{"compound": "bare TiN(100) + 5.6 F/nm²", "system": "recoil ejection of TiF from the surface, COM kick to TiF along the outward normal, 5 Ti-N bonds to slab, group's Ti at depth 1.79 Å from topmost atom, A_cell = 0.71 nm², T = 0 K", "method": "DFT (r2SCAN)", "mean length of its Ti-N bonds to the surface (before the kick) [Å]": 2.17, "Ti-F bond length within the group (before the kick) [Å]": 1.79, "initial net Bader charge of the group [e]": 1.40, "Bader charge on the kicked Ti atom before the kick [e]": 2.03, "average QTAIM charge of the N atoms directly bonded to it before the impulse [e]": -1.68}